DFT (r2SCAN) gives cubic ordered Hf0.5Zr0.5Ru (space group Fm-3m) a crystal elongation from the Wulff construction of 1, a flatness of the Wulff construction of 1, a Wulff area ratio A_{hkl}/A_total for the dominant form of 50 %, an average surface energy of the equilibrium crystal shape of 2.48 J m⁻², an E_f of a 5 nm nanoparticle of -0.463 eV/atom and a Wulff crystal sphericity of 0.97.

DFT (r2SCAN) gives B2 MnNi (elements: metals) a ΔE for the lowest-energy site swap of two unlike atoms of 1.44 eV.